Calculated properties

* SrMgPF (space group P4/nmm): DD-PBE0 calculated min. direct gap 2.743 eV
* CsRbK<sub>2</sub>Sr<sub>4</sub>Bi<sub>4</sub> (space group I4mm), (001) biaxial strain, ε = +0.8%: r2SCAN meta-GGA calculated min. direct gap 1.165 eV